Simulation summary

Compound, Space group, Theory, Result
monoclinic La2 O4 Zn1, C2/m, r²SCAN, 2p-projected electron count per O site in the occupied bands 4.9; band center ε_2p − E_VBM of occupied O states -1.40 eV
trigonal C5 Ta6, P3₁12, r²SCAN, 5d-projected electron count per Ta site in the occupied bands 3.8; 2p-projected electron count per C site in the occupied bands 3.3; occupied C 2p band centre relative to EF -5.29 eV
TaP2O7, Pa-3, r²SCAN, 5d-projected electron count per Ta site in the occupied bands 2.4; band center ε_5d − E_VBM of occupied Ta states -5.87 eV; 3p-projected electron count per P site in the occupied bands 0.9; band center ε_3p − E_VBM of occupied P states -9.33 eV; 2p-projected electron count per O site in the occupied bands 4.7; band center ε_2p − E_VBM of occupied O states -7.15 eV
tetragonal Cu1 Ga4 Ni3 Y2, P-4m2, r²SCAN, 4d-projected electron count per Y site in the occupied bands 2.0; occupied Y 4d band centre relative to EF -2.50 eV; 3d-projected electron count per Ni site in the occupied bands 8.9; occupied Ni 3d band centre relative to EF -1.86 eV; 3d-projected electron count per Cu site in the occupied bands 9.7; occupied Cu 3d band centre relative to EF -3.46 eV
LaAgO2, P63/mmc, r²SCAN, 2p-projected electron count per O site in the occupied bands 4.8; band center ε_2p − E_VBM of occupied O states -1.81 eV
tetragonal La4 Zn5 Zr1, P4/mmm, r²SCAN, 5d-projected electron count per La site in the occupied bands 2.7; occupied La 5d band centre relative to EF -1.61 eV; 4f-projected electron count per La site in the occupied bands 0.2; occupied La 4f band centre relative to EF -1.00 eV; 4d-projected electron count per Zr site in the occupied bands 3.4; occupied Zr 4d band centre relative to EF -1.55 eV
tetragonal Au1 Ge1 Mg2 Sr1, I4mm, r²SCAN, 5d-projected electron count per Au site in the occupied bands 9.8; occupied Au 5d band centre relative to EF -4.88 eV; 4s-projected electron count per Ge site in the occupied bands 1.7; occupied Ge 4s band centre relative to EF -8.20 eV; 4p-projected electron count per Ge site in the occupied bands 4.2; occupied Ge 4p band centre relative to EF -1.91 eV
orthorhombic Al3 La3 Zn2, Cmcm, r²SCAN, 3p-projected electron count per Al site in the occupied bands 2.4; occupied Al 3p band centre relative to EF -1.80 eV